A hydroxyl's O at interstitial H (charge +1) in indium gallium oxide (amorphous, 2 In per 1 Ga) was studied in r2SCAN with a full core hole (remark: such values missed their lab check; a learned potential made the glass; some sites include a lasting rearrangement of the glass), where its standard deviation (1σ) of the O K-edge absorption centroid shift over 33 sites equals 0.25 eV, its site-matched ΔEc of the O K edge relative to the pristine host, averaged over 7 sites bonded to 2 In equals 0.73 eV, its shift in the centre of gravity of the O K-edge absorption with respect to the same atom in the absence of the defect, mean across the 4 sites with 2 In and 1 Ga bonded neighbours equals 0.76 eV, its site-matched ΔEc of the O K edge relative to the pristine host, averaged over 11 sites bonded to 3 In equals 0.95 eV, its shift in the centre of gravity of the O K-edge absorption with respect to the same atom in the absence of the defect, mean across the 3 sites with 1 In and 1 Ga bonded neighbours equals 0.95 eV and its shift in the centre of gravity of the O K-edge absorption with respect to the same atom in the absence of the defect, mean across the 7 sites with 1 In and 2 Ga bonded neighbours equals 0.98 eV.